Simulation summary

| crystal | symmetry | system | theory | result |
|---|---|---|---|---|
| Na₃Cu₅O₄ | Cm | - | PBEsol | volume 13.6 Å³/atom |
| SnSi₃O₈ | R3m | - | HSE06@PBE | calculated VBM–CBM gap 5.12 eV |
| tetrataenite (NiFe) | - | +3% biaxial strain in the (100) plane | SevenNet-l3i5 (machine-learned potential) | energy relative to the unstrained structure 22.90 meV/atom; average of the two in-plane principal stresses (tension taken as positive) 10.77 GPa |
| CuGaI₄ | P2/m | - | PET-OMAD-S+D3(BJ) (machine-learned potential) | polycrystalline shear modulus in the Voigt-Reuss-Hill approximation 12.30 GPa; isotropic Young's modulus in the Voigt–Reuss–Hill (VRH) scheme 32.72 GPa; Hill-averaged Poisson ratio 0.330 |